DFT results

Y3GaSi3 [Imm2] / DFT (r2SCAN) / unscreened plasma energy of the conduction electrons 3.22 eV / minimum unscreened ħω_p over polarizations 2.50 eV / lowest plasmon energy 15.01 eV / solar absorptance α_s (opaque) 49 % / visible transmittance T_vis at a film thickness of 10 nm 22 % / energy width ΔE of the hyperbolic window 0.00 eV
Rb3CeAc2O6 [C2/m] / r2SCAN+U / splitting between the top valence band and the next same-spin band 2.63 eV / magnitude of the VBM offset between spin channels 2.64 eV
Fe3OF5 [Cmmm] / r2SCAN+U / electron effective mass along [001] 25 m_0 / electron m* (∥ a) 36 m_0
Zr5Ge3N [P6_3/mcm] / DFT (r2SCAN) / Ge-site V_zz 9.57 ×10²¹ V/m² / asymmetry parameter of the electric field gradient at Ge 0.86 / modulus of the germanium nuclear quadrupole coupling e²Qq/h 45.4 MHz / highest-frequency Ge NQR line 7.09 MHz / N-site V_zz -1.17 ×10²¹ V/m² / asymmetry parameter of the electric field gradient at N 0.00